| crystal | space group | system | functional | remark | result |
|---|---|---|---|---|---|
| WC-type molybdenum phosphide | - | (101̄1)-oriented surface | r2SCAN | - | γ_surf 2.1 J m⁻² |
| CaPdGe2 | Cmcm | (111) surface | r2SCAN | - | work function Φ 3.8 eV |
| Bi2HgO4 | C2/m | - | HSE06 | - | calculated band-gap energy 3.2 eV |
| MgCd₂Se₃ | Imm2 | - | r²SCAN+rVV10 | - | lattice contribution to the thermal conductivity along a at 300 K (Boltzmann transport, r2SCAN functional) 5.64 W/mK; κL along b at 300 K (r2SCAN, phonon BTE) 4.18 W/mK; κL,c(300 K) from DFT (r2SCAN) + phonon BTE 4.99 W/mK; phonon MFP at 50% of cumulative κL at 300 K from the Boltzmann transport equation with r2SCAN 120.2 nm; r2SCAN-BTE orientationally averaged lattice thermal conductivity at 300 K in the isotopically pure limit 5.03 W/mK; 4-phonon to total scattering rate ratio for heat-carrying modes (phonon BTE, r2SCAN, 300 K) 21.2 % |
| ordered In₀.₁₂₅Ga₀.₈₇₅As | F4̄3m | temperature: 600, bands: hse06, carriers: holes, doping: 19 | phonons at Γ and the response to a field (r²SCAN) | - | total (electronic + ionic) dielectric constant passed to AMSET 14.1; effective polar optical phonon energy 34 meV |
| SrPdPtAs₂ | P2₁/c | (102)-oriented surface | r²SCAN+rVV10 | perhaps lowered by a distortion | γ_surf 0.9 J m⁻² |
| Ba₅Cr₅O₁₄ | P3̄m1 | - | r2SCAN | - | bulk modulus B 105 GPa |
| Zr₃ZnO | Cmcm | - | phonons alone in r²SCAN, at 300 K | - | r2SCAN electron mean free path at 300 K, including any spin-orbit correction 3.0 nm; intrinsic (phonon-limited) resistivity ρe-ph at T = 300 K (r²SCAN plus SOC correction, if any) 55.21 uOhm cm |
| KNa₈In₄ | I4/mmm | - | r2SCAN | - | formation energy -0.1 eV per atom |
| CsAlO₂ (cesium aluminate) | Fd3̄m | - | r²SCAN0 | - | high-frequency dielectric constant 2.92; lowest optical phonon frequency ω_opt(Γ) 75 cm⁻¹; top of the phonon spectrum at Γ with the LO–TO correction applied 948 cm⁻¹ |
| Mg₄VO₅ | C2/m | temperature: 300 | Boltzmann equation in r²SCAN+U | without scattering by spins | smallest principal value of the lattice thermal conductivity tensor at 300 K from the Boltzmann transport equation with r²SCAN+U 21.42 W/mK |
| Mg₅CdS₆ | C2/m | - | Boltzmann transport at a constant relaxation time (r²SCAN's bands fitted to HSE06's, with spin-orbit coupling) | - | inertial (conductivity) effective mass at 10²¹ holes/cm³ and 600 K 1.12 m₀; thermopower at 600 K for hole doping of 10²¹ cm⁻³ within the constant scattering time approximation 143.7 uV/K; n-type PF_best/PF_worst at 600 K and the optimal doping for the best axis 1.2; best-to-worst-axis S²σ ratio at 600 K, at the hole concentration that maximizes the best-axis S²σ 1.3; Nv*K* at 600 K for an electron density of 10²¹ cm⁻³ 1.9; Fermi surface complexity factor at a hole concentration of 10²¹ cm⁻³ and 600 K 4.1 |
| Mg3Si4O10(O2) | Cc | - | HSE06 | - | calculated band-gap energy 5.5 eV |
| Cs₂NaInBi₂ | Ibam | - | r²SCAN+rVV10 | - | bulk modulus B 17 GPa |
| Cu₂InAlSe₄ | I4̄ | - | r²SCAN+rVV10 | - | mean atomic volume 23 Å3/atom |
| Sc₆CN₂ | C2/m | - | anisotropic Eliashberg theory in r²SCAN | - | anisotropic Eliashberg Tc (r2SCAN, with any spin-orbit correction) 0.0 K |